Calculated properties

compound; symmetry; case; method; remark; specific surface energy [J m⁻²]
orthorhombic LaRu2B2(0 1 0) slab; #70; 9.1 Å film; r²SCAN; -; 2.01
tetragonal Ti2MoCu(1 1 0) slab; #123; 4.5 Å film; r²SCAN; -; 2.10
hexagonal CaAgBi(10-10) slab; #186; 12.5 Å film; r²SCAN; -; 0.83
monoclinic B4PAs2Sb(0 1 0) slab; #8; 5.1 Å film; PBEsol+D3(BJ); doubtful: it includes the strain energy of another functional's geometry; 1.96
monoclinic Y2OS2(0 0 1) slab; #14; 6.7 Å film; r²SCAN+rVV10; -; 1.03
Co3Pt; I4/mmm; (100) surface, 9.0 Å film; r²SCAN; doubtful: it includes the strain energy of another functional's geometry; 2.23
hexagonal Sc3NiGa3Ge2(10-10) slab; #189; 22.9 Å film; LDA; doubtful: it includes the strain energy of another functional's geometry; 1.27
α′-Ag3In(3 1 1) slab; -; 3.7 Å film; r²SCAN; -; 0.88
Rh5Cu; C2/m; (110) surface, 6.8 Å film; HSE; doubtful: it includes the strain energy of another functional's geometry; 2.43
trigonal Rb2NaIrBr6(10-10) slab; #164; 19.1 Å film; vdW-DF; doubtful: it includes the strain energy of another functional's geometry; 0.20
tetragonal RhPd8(1 0 0) slab; #139; 8.2 Å film; WC; doubtful: it includes the strain energy of another functional's geometry; 2.09
CdGaSbSe; R3m; (11-20) surface, 6.5 Å film; HSE; -; 0.42
monoclinic Sc2Ni6Si(0 0 1) slab; #12; 10.7 Å film; r²SCAN; -; 1.79
rhombohedral Ti2CSb(11-20) slab; #166; 6.4 Å film; HISS; doubtful: it includes the strain energy of another functional's geometry; 1.70
hexagonal Mg4Zn3(0001) slab; #176; 11.5 Å film; MACE-MPA-0 (machine-learned potential); -; 0.60
monoclinic MnFeS3(0 1 0) slab; #11; 11.3 Å film; MACE-MPA-0 (machine-learned potential); -; 0.47
MnPdS2; R-3m; (10-10) surface, 4.5 Å film; vdW-DF-C09; doubtful: it includes the strain energy of another functional's geometry; 1.17
LaPtAl; Pnma; (001) surface, 3.9 Å film; r²SCAN; doubtful: it includes the strain energy of another functional's geometry; 0.97
tetragonal Ni3CuAl2(1 0 1) slab; #123; 8.2 Å film; PET-OMat-S (machine-learned potential); -; 2.16
tetragonal Co2NiGa3(1 1 0) slab; #123; 7.9 Å film; r²SCAN; -; 1.42
monoclinic ScInGa2N4(0 1 0) slab; #12; 4.7 Å film; LDA; doubtful: it includes the strain energy of another functional's geometry; 2.31
orthorhombic BeZnS2(1 0 0) slab; #33; 6.2 Å film; HISS; doubtful: it includes the strain energy of another functional's geometry; 0.51
rock-salt SrS(1 1 0) slab; #225; 8.4 Å film; HSE; -; 0.85
monoclinic Pd5Zn6(0 1 0) slab; #12; 12.8 Å film; HSE; doubtful: it includes the strain energy of another functional's geometry; 1.07